r²SCAN+rVV10 gives an m-HfO₂ (1̄11) slab in vacuum (P21/c, 6 cation layers) (bare, doped with 1 Zr for Hf per 44 Å² cell, dopants in the second cation layer) (remark: not checked against measurements) an avg. effective CN of Zr of 6.7, a mean Zr–ligand bond length of 2.139 Å, a mean net atomic charge of Zr from Bader analysis of 2.68 e and an avg. bond-vector change (far from dopants) of 0.00 Å.